First-principles data

formula	symmetry	method	computed electronic band gap [eV]
Ti3WGe4Sb2Te2	P4mm	r2SCAN	0.00